Q: What does r2SCAN give for AlTiN₂ in I4₁/amd, No. 141?
A: The ρ(300 K) is 18.3 μΩ·cm.

Q: What does PBEsol give for Ir₂B in P6₃/mmc, No. 194?
A: The ρ(300 K) is 11.2 μΩ·cm.

Q: What does r2SCAN give for Ga₄La in I4/mmm, No. 139?
A: The ρ(300 K) is 25.3 μΩ·cm.

Q: What does r2SCAN give for Ni₂ZrP₂ in P3̄m1, No. 164?
A: The ρ(300 K) is 19.2 μΩ·cm.

Q: What does r2SCAN give for ZnY₃Mg₃Si₂ in P6̄2m, No. 189?
A: The ρ(300 K) is 67.5 μΩ·cm.

Q: What does r2SCAN give for AlZn₂Pt in Pmmn, No. 59?
A: The ρ(300 K) is 11.4 μΩ·cm.

Task: estimate the r2SCAN result for AuPtCa₂N in P4/mmm, No. 123 (remark: doubtful).
Answer: ρ(300 K) 14.1 μΩ·cm

Task: estimate the r2SCAN result for ordered Ta₀.₅Nb₁.₅CN in P3m1, No. 156.
Answer: ρ(300 K) 32.4 μΩ·cm

Task: estimate the PBEsol result for Al₃Ru₂ in P3̄m1, No. 164.
Answer: ρ(300 K) 20.7 μΩ·cm

Task: estimate the r2SCAN result for Al₃PdSr in I4mm, No. 107.
Answer: ρ(300 K) 13.9 μΩ·cm

Task: estimate the r2SCAN result for SrAuZn2Ge in I4mm (on the lattice of CaAuZn2Ge).
Answer: ρ(300 K) 11.7 μΩ·cm

Q: What does r2SCAN give for AlLa₃O in Pm3̄m, No. 221 (with the lattice vectors of La₃SnO)?
A: The ρ(300 K) is 23.7 μΩ·cm.

Q: What does r2SCAN give for Al₉Nb₂Ti in Fmmm, No. 69?
A: The ρ(300 K) is 24.1 μΩ·cm.

Q: What does r2SCAN give for Al₄AgSi in R3̄m, No. 166?
A: The ρ(300 K) is 17.7 μΩ·cm.

Task: estimate the PBEsol result for In₃Se in R3̄m, No. 166.
Answer: ρ(300 K) 27.8 μΩ·cm

Task: estimate the r2SCAN result for VNbCSn in P6̄m2, No. 187.
Answer: ρ(300 K) 23.8 μΩ·cm

Task: estimate the r2SCAN result for Ir₂Nb in Cmcm, No. 63.
Answer: ρ(300 K) 37.4 μΩ·cm

Task: estimate the r2SCAN result for ordered Mg₀.₅Cd₀.₅Cu in I4/mmm, No. 139 (with the lattice vectors of MgAgCu₂).
Answer: ρ(300 K) 5.3 μΩ·cm

Q: What does PBEsol give for ZrCaP in P4/nmm, No. 129?
A: The ρ(300 K) is 20.3 μΩ·cm.

Experimentally, Zr2Si (I4/mcm) has a resistivity of 49.4 μΩ cm (tetragonal).
Task: estimate the r2SCAN result for Zr₂Si in I4/mcm, No. 140.
Answer: ρ(300 K) 20.2 μΩ·cm

Q: What does PBEsol give for ZnTi₂Hf in P4/mmm, No. 123?
A: The ρ(300 K) is 44.7 μΩ·cm.

Task: estimate the PBEsol result for ZrTaC₂ in Pmmn, No. 59.
Answer: ρ(300 K) 17.8 μΩ·cm

Task: estimate the PBEsol result for InAg₂Hf in Fm3̄m, No. 225 (remark: doubtful: two programs disagree under PBEsol).
Answer: ρ(300 K) 18.0 μΩ·cm

Q: What does PBEsol give for Y3SeS2 in P-3m1?
A: The ρ(300 K) is 28.1 μΩ·cm.

Task: estimate the r2SCAN result for MgTi2Ir in Fm-3m.
Answer: ρ(300 K) 96.9 μΩ·cm

Q: What does r2SCAN give for ordered Hf₀.₅Ti₀.₅MoN in Pm, No. 6?
A: The ρ(300 K) is 31.5 μΩ·cm.

Task: estimate the PBEsol result for Mo₅VGe₂ in P4̄m2, No. 115.
Answer: ρ(300 K) 20.4 μΩ·cm

Task: estimate the r2SCAN result for Ni₂RhNb in P4/mmm, No. 123.
Answer: ρ(300 K) 9.3 μΩ·cm

Q: What does r2SCAN give for Pd₂LaB₂C in I4/mmm, No. 139?
A: The ρ(300 K) is 22.3 μΩ·cm.

Task: estimate the r2SCAN result for RuNbSi in P4/nmm, No. 129 (with the lattice vectors of NbCoSi).
Answer: ρ(300 K) 24.8 μΩ·cm

Q: What does r2SCAN give for Pd₂Ti in Immm, No. 71?
A: The ρ(300 K) is 12.5 μΩ·cm.

Q: What does PBEsol give for BaAl3Si in I4mm (on the lattice of BaGa3Si)?
A: The ρ(300 K) is 17.7 μΩ·cm.